revTPSS gives strontium calcium iodide (Sr$_{2}$CaI$_{6}$) (C2/m) (remark: doubtful) a CBM effective mass of 0.66 m_0.
r2SCAN predicts that Sc2HfNiCu2Al3 (Amm2) has a formation enthalpy of -0.6 eV/atom.
r2SCAN predicts that Cu substituting for Co (next to 1 Fe, 4 Sb and 3 Sc) in ScFeCo2Sb2 (Pmn21) (1 in 8) has a N(E) within ~0.4 eV of E$_{F}$ of 0.389 states/eV per atom, a degree of spin polarisation around E$_{F}$ of 47.81 %, a total spin magnetic moment of the cell of 14 μ_B and a maximum atom-resolved spin moment of 3.203 μ_B.
HSE06 predicts that the (010) surface plane of magnesium cadmium zinc telluride (MgCdZnTe$_{3}$) (Imm2) (film thickness 6.7 Å) has an ionization energy of 5.8 eV.
LDA gives the neutral Si vacancy (next to 2 Ge and 2 Si) in Si$_{4}$Ge$_{3}$Sn (Cmm2) (calculated in a cell of 32 atoms) a calculated energy gap between occupied and unoccupied states of 0.000 eV.
PBEsol gives Nb2IrSi2 (P4/mbm) a lowest q = 0 optical phonon frequency ν$_{opt}$ (minus sign if imaginary) of 98.67 cm^-1.
PBEsol gives neutral interstitial Zr in zirconium tantalum carbide (Zr$_{2}$TaC$_{2}$) (C2/c) (30-atom host supercell, chemical potentials taken from the elemental phases) an energy of formation of 4.4 eV.
PBEsol predicts that lanthanum gallium germanide (LaGa$_{2}$Ge$_{2}$) (P-3m1) has a volume per atom of 22 Å³ per atom.